First-principles data

At the r2SCAN+U level, orthorhombic Bi2MnSbO8 in Cmmm shows an absolute value of the nuclear quadrupole coupling constant of manganese of 4.43 MHz, a max. NQR freq. (Mn) of 1.18 MHz, a Sb-site Vzz of -6.04 ×10²¹ V/m², a ηQ(Sb) of 0.60, an absolute value of the nuclear quadrupole coupling constant of antimony of 79.2 MHz and a max. NQR freq. (Sb) of 22.4 MHz.

According to r2SCAN+rVV10, cubic Rb3Tm2Cu4Br13 in Pn-3 has an absolute value of the nuclear quadrupole coupling constant of copper of 0.356 MHz and a max. NQR freq. (Cu) of 0.178 MHz.

According to r2SCAN+U, rhombohedral La2CoGeO6 in R-3 has an absolute value of the nuclear quadrupole coupling constant of cobalt of 103 MHz, a max. NQR freq. (Co) of 22.1 MHz, a Ge-site Vzz of 0.36 ×10²¹ V/m², a ηQ(Ge) of 0.02, an absolute value of the nuclear quadrupole coupling constant of germanium of 1.71 MHz and a max. NQR freq. (Ge) of 0.286 MHz.

At the DFT (r2SCAN) level, trigonal strontium metaniobate in P-31m shows an absolute value of the nuclear quadrupole coupling constant of niobium of 2.36 MHz, a max. NQR freq. (Nb) of 0.393 MHz, an O-site Vzz of 1.00 ×10²¹ V/m², a ηQ(O) of 0.71, an absolute value of the nuclear quadrupole coupling constant of oxygen of 0.620 MHz and a max. NQR freq. (O) of 0.172 MHz.